First-principles data

| formula | system | functional | remark | result |
|---|---|---|---|---|
| hydroxylated α-cristobalite SiO2(101) (single silanols, 4.9 OH/nm²) | reaction O-GaMe2* + N2O → O-GaMe(OMe)* + N2 (oxidant's insertion; following O-H* + GaMe3 → O-GaMe2* + CH4; the grafted Ga is bonded to one O and one OH of the surface), periodic cell with a 1.63 nm² cross section | transition-state theory on r²SCAN+rVV10 | not checked against measurements | log10 reaction rate (s⁻¹ per free site, from the gas, 1 Torr, 100 °C) -20.4; log10 reaction rate (s⁻¹ per free site, from the gas, 1 Torr, 200 °C) -15.4; log10 reaction rate (s⁻¹ per free site, from the gas, 1 Torr, 300 °C) -12.2; log10 reaction rate (s⁻¹ per free site, from the gas, 1 Torr, 400 °C) -9.9; log10(k_f/s⁻¹) at 100 °C starting from the adsorbed pre-reaction complex -14.0; log10(k_f/s⁻¹) at 200 °C starting from the adsorbed pre-reaction complex -8.4 |
| freestanding polar orthorhombic (Pmn2_1) HfO2 (011) slab with 5 cation layers | indexed on a 3.4 × 5.1 × 3.8 Å cell, at -1.5% biaxial strain, bare, faces named by its polarization as cut | r²SCAN+rVV10 | not checked against measurements; the film left that phase as it relaxed, and what it became depends on the search | avg. bond length (cation layer no. 1 from the +P surface) 2.100 Å; avg. bond length (cation layer no. 2 from the +P surface) 2.111 Å; avg. bond length (cation layer no. 3 from the +P surface) 2.109 Å; avg. bond length (cation layer no. 4 from the +P surface) 2.111 Å; avg. bond length (cation layer no. 5 from the +P surface) 2.100 Å |